Computed values

When gaseous Co(C12H15Si)(cod) (C12H15Si has SMILES C[Si](C)(C)[c-]1ccc2ccccc21) (from the crystal with space group Pbca, 8 formula units per primitive cell) is calculated with r2SCAN on an unrelaxed geometry taken from a crystal, the ΔE(S = 0 → S = 1) is 124 kJ/mol and the ΔE(S = 0 → S = 2) is 355 kJ/mol.